With r2SCAN, we obtain for an O atom (bonded to 4 Zn; 3.23 Å from the defect) at interstitial H (charge -1; as a hydroxyl; nearest metals In at 2.5 Å, In at 2.5 Å, In at 2.6 Å, Zn at 2.9 Å and Ga at 3.1 Å) in InGaZnO4 in the amorphous phase (remark: such values missed their lab check; a learned potential made the glass; metals trap two of the electrons, and in HSE06 such forms are almost never as stable as charge +1; includes a lasting rearrangement of the glass) an oxygen-17 quadrupolar coupling C_Q of 2.37 MHz and a quadrupolar asymmetry parameter η_Q of 0.68.